First-principles data

r2SCAN gives CoPt7 (I4/mmm) an average DOS within approximately ±0.2 eV of the Fermi level of 1.005 states/eV per atom, a spin polarization near the Fermi level of -7.34 % and a highest spin magnetic moment among all atomic sites of 2.255 μB.

r2SCAN gives Nb4GaC3 (P63/mmc) (under biaxial strain of +1.6% in the (0001) plane, other dimensions fixed) an average nearest-neighbour interatomic distance of 2.299 angstrom, a smallest first-neighbour distance of niobium of 2.185 angstrom and a longest Nb bond length in the first coordination shell of 2.282 angstrom.

HSE12 gives La4BiAs2Te (P2/m) a volume of 32 Å3/atom.

PET-MAD-S 1.6 (machine-learned potential) gives HgMg4Te5 (R3m) an E_form of -0.9 eV atom⁻¹.

r2SCAN predicts that Cs2SiCl5Br (I4mm) has an E_form of -1.7 eV atom⁻¹.

PBEsol predicts that Ir2RhCo4Ni (P4/mmm) has a longitudinal sound velocity v_l (polycrystalline) of 5.667 km/s, a transverse sound velocity v_t of the polycrystalline aggregate of 3.314 km/s and a Debye temperature Θ_D from the average sound velocity of 482.6 K.

HSE06@PBE gives zinc metasilicate (R32) (biaxial ε_∥ = -1.5%, (0001) plane) a calculated energy band gap of 5.5 eV.

HSE06+D3 predicts that CuAs2O6 (P-1) has a volume of 14 Å3/atom.

MVS predicts that Hf4AuGeC2 (P-6m2) (-3% biaxial strain in the (0001) plane) has an average DOS within approximately ±0.2 eV of the Fermi level of 0.439 states/eV per atom.

r2SCAN gives NiTaNb2W4 (C2/m) (lattice fixed to that of TiTaNb2W4) an average DOS within approximately ±0.2 eV of the Fermi level of 0.806 states/eV per atom.

MACE-MPA-0+D3(BJ) (machine-learned potential) gives Al5P3As2 (C2) a Debye temperature Θ_D from the average sound velocity of 447.6 K.

r2SCAN predicts that TaIr3Al2 (P4/mmm) has a bulk modulus K of 270 GPa.

AM05 gives CuAg (Pmma) a calculated energy band gap of 0.0 eV.

r2SCAN predicts that cubic silver tantalate has a stiffness matrix element C44 of 69.08 GPa, a ν_H of 0.304, a longitudinal sound velocity v_l (polycrystalline) of 6.339 km/s, a transverse sound velocity v_t of the polycrystalline aggregate of 3.362 km/s and a Debye temperature Θ_D from the average sound velocity of 483.3 K.

MACE-MPA-0 (machine-learned potential) predicts that LaMn2Si2N (Cmmm) (+0.5% [100] uniaxial strain) has a strain energy of 0.291 meV/atom and a uniaxial stress σ (positive in tension) of 1.286 GPa.

HSE06 gives MgZn4STe4 (I-4m2) (+1.5% [110] uniaxial strain) an average transverse strain of -0.539 %.

PBEsol predicts that MgHfTiAg (P4mm) has an average DOS within approximately ±0.2 eV of the Fermi level of 0.559 states/eV per atom and a mean magnitude of the group velocity on the Fermi surface of 3.561 10⁵ m/s.

HSE06+D3(BJ) gives Ga4TeSe3 (Cm) (+2.4% uniaxial strain along [010]) a calculated energy band gap of 1.4 eV.

MACE-MPA-0 (machine-learned potential) predicts that LaCu2Ga2 (P4/nmm) has a stiffness matrix element C44 of 35.29 GPa, a ν_H of 0.319, a longitudinal sound velocity v_l (polycrystalline) of 3.926 km/s, a transverse sound velocity v_t of the polycrystalline aggregate of 2.023 km/s and a Debye temperature Θ_D from the average sound velocity of 253.8 K.

PBEsol predicts that Sc2Sb2Se3Te3 (Pm) (remark: doubtful: the cells may differ in a second way, such as a distortion that only some of them made, so their differences needn't come from the stated change) has an E_form of -0.4 eV atom⁻¹.

HSE06 predicts that scheelite-type lanthanum orthoarsenate (lattice fixed to that of LaSbO4) (remark: doubtful) has a hole effective mass m_h* harmonically averaged over directions of 2.628 m_e.

r²SCAN+D3(BJ) predicts that Ta3ReS8 (P-6m2) (biaxial ε_∥ = +1.5%, (0001) plane) has a unit-cell edge length a of 3.354 angstrom, a lattice parameter c of 24.15 angstrom, a ρ_calc of 6.953 g/cm^3, an average nearest-neighbour interatomic distance of 2.457 angstrom, a smallest first-neighbour distance of tantalum of 2.469 angstrom and a longest Ta bond length in the first coordination shell of 2.480 angstrom.

optB88-vdW gives Ta3Cr2Mo4 (P-3m1) (+2.25% uniaxial strain along [1-100]) an average DOS within approximately ±0.2 eV of the Fermi level of 0.622 states/eV per atom.

LDA gives VIrCoGa (F-43m) a net spin moment of 0.5 Bohr magnetons per atom.